Simulation summary

SnGe2SSe5 [Cm], +2.4% biaxial strain in the (001) plane by rev-vdW-DF2 => strain-induced change in total energy 10.04 meV/atom, average in-plane normal stress (+ tensile, − compressive) 2.709 GPa